Calculated properties

At the r2SCAN with HSE06's shift level, melt-quenched amorphous silicon germanium aluminum oxide (Ge/(Si+Ge+Al) = 0.18, Al/(Si+Ge+Al) = 0.05) (remark: a learned potential made the glass) shows a computed Tauc gap of 5.807 eV and a refractive index at 633 nm of 1.505.

According to r2SCAN+rVV10, melt-quenched amorphous SiCN (atomic ratio Si:C:N = 8:83:9, 2.609 g/cc) (remark: a learned potential made the glass; this method failed its lab check; its conductivities tend to be low) has a Allen-Feldman thermal conductivity at 300 K of 1.64 W/(m K) and a thermal diffusivity at 300 K of 0.853 mm²/s.

At the r2SCAN level, amorphous Fe71B21Ta8 (remark: a learned potential made the glass; this method failed its lab check) shows a vibrational thermal conductivity at 300 K of 0.69 W/(m K).

At the r2SCAN level, amorphous Si70Mg30 oxynitride with 24% N (remark: a learned potential made the glass) shows a formation energy of -2.403 eV/atom.